{"compound": "InGaZnO4 (amorphous, quench rate = 3 K/ps)", "system": "O atom (bonded to 3 In and 1 Zn; 3.54 Å from the defect) at an O vacancy holding one H (charge -1; as H on metal; the missing O was bonded to 2 In and 1 Ga; nearest metals Ga at 1.7 Å, In at 1.8 Å, In at 2.2 Å, Ga at 3.3 Å and Zn at 3.5 Å)", "method": "r²SCAN", "remark": "not checked against measurements; a learned potential made the glass; it may ionize in a larger cell; metals trap two of the electrons, and in HSE06 such forms are almost never as stable as charge +1; without the cell's charged background, about 0.2 eV higher per unit of positive charge; with the core hole its sign may differ", "O 1s XPS binding energy shift (initial-state approximation) referenced to the mean of all O sites in the defect-free film [eV]": -0.09, "initial-state oxygen 1s core-electron binding energy minus that of the same atom without the defect [eV]": -0.24}
{"compound": "amorphous-phase Ga2O3", "system": "O atom (bonded to 3 Ga; 2.12 Å from the defect) at interstitial H (charge -1; as a hydroxyl; nearest metals Ga at 2.3 Å, Ga at 2.5 Å, Ga at 2.6 Å, Ga at 2.9 Å and Ga at 3.2 Å)", "method": "r²SCAN", "remark": "not checked against measurements; a learned potential made the glass; metals trap two of the electrons, and in HSE06 such forms are almost never as stable as charge +1; includes a lasting rearrangement of the glass; without the cell's charged background, about 0.2 eV higher per unit of positive charge; with the core hole its sign may differ", "O 1s XPS binding energy shift (initial-state approximation) referenced to the mean of all O sites in the defect-free film [eV]": 0.23, "initial-state oxygen 1s core-electron binding energy minus that of the same atom without the defect [eV]": -0.20}
{"compound": "amorphous In-Ga-Zn oxide (In:Ga:Zn = 10:1:1)", "system": "O atom (bonded to 3 In; 3.03 Å from the defect) at an O vacancy (charge 0; the missing O was bonded to 3 In; nearest metals In at 1.9 Å, In at 2.0 Å, In at 2.3 Å, In at 3.5 Å and In at 3.8 Å)", "method": "r²SCAN", "remark": "not checked against measurements; a learned potential made the glass; it may ionize in a larger cell; with the core hole its sign may differ", "O 1s XPS binding energy shift (initial-state approximation) referenced to the mean of all O sites in the defect-free film [eV]": 0.03, "initial-state oxygen 1s core-electron binding energy minus that of the same atom without the defect [eV]": 0.01}
{"compound": "amorphous In-Ga-Zn oxide (In:Ga:Zn = 5:1:6)", "system": "O atom (bonded to 1 In, 1 Ga and 2 Zn; 3.79 Å from the defect) at interstitial H (charge +1; as a hydroxyl; nearest metals Zn at 2.6 Å, Ga at 2.7 Å, Zn at 2.8 Å, Zn at 2.8 Å and In at 2.9 Å)", "method": "r²SCAN", "remark": "not checked against measurements; a learned potential made the glass; without the cell's charged background, about 0.2 eV higher per unit of positive charge; with the core hole its sign may differ", "O 1s XPS binding energy shift (initial-state approximation) referenced to the mean of all O sites in the defect-free film [eV]": 0.17, "initial-state oxygen 1s core-electron binding energy minus that of the same atom without the defect [eV]": 0.15}